[r²SCAN] Cs2AgNi3F12 (R-3m): calculated gap between occupied and unoccupied bands at the sampled k-points (may overestimate the band gap, reported as 0 below 0.1 eV) = 0.23 eV
[r²SCAN] Li2ZnCrF7 (Ima2): calculated gap between occupied and unoccupied bands at the sampled k-points (may overestimate the band gap, reported as 0 below 0.1 eV) = 3.14 eV
[r²SCAN] LiV2O4 (Imma): calculated gap between occupied and unoccupied bands at the sampled k-points (may overestimate the band gap, reported as 0 below 0.1 eV) = 0.00 eV
[PBE] V4RuNi2Ge8 (P-4m2): calculated gap between occupied and unoccupied bands at the sampled k-points (may overestimate the band gap, reported as 0 below 0.1 eV) = 0.00 eV
[PBE] Er2Co3Ga9 (Cmcm) (remark: 4f levels left out): calculated gap between occupied and unoccupied bands at the sampled k-points (may overestimate the band gap, reported as 0 below 0.1 eV) = 0.00 eV
[PBE+U] Ba3CrTaO7 (I4mm): calculated gap between occupied and unoccupied bands at the sampled k-points (may overestimate the band gap, reported as 0 below 0.1 eV) = 0.70 eV
[PBE+U] Gd2Ni7P4 (Pmn2_1): calculated gap between occupied and unoccupied bands at the sampled k-points (may overestimate the band gap, reported as 0 below 0.1 eV) = 0.00 eV
[r²SCAN] Mn3ReO6 (P-1): calculated gap between occupied and unoccupied bands at the sampled k-points (may overestimate the band gap, reported as 0 below 0.1 eV) = 0.00 eV
[PBE+U] Gd3YO6 (R-3): calculated gap between occupied and unoccupied bands at the sampled k-points (may overestimate the band gap, reported as 0 below 0.1 eV) = 3.97 eV
[PBE+U] LaCo4Ni3O12 (Im-3): calculated gap between occupied and unoccupied bands at the sampled k-points (may overestimate the band gap, reported as 0 below 0.1 eV) = 0.00 eV
[PBE+U] RbTlCrF6 (Imma): calculated gap between occupied and unoccupied bands at the sampled k-points (may overestimate the band gap, reported as 0 below 0.1 eV) = 0.00 eV
[r²SCAN] ordered Rb0.5Li3.5CoO3 (C2/m): calculated gap between occupied and unoccupied bands at the sampled k-points (may overestimate the band gap, reported as 0 below 0.1 eV) = 1.54 eV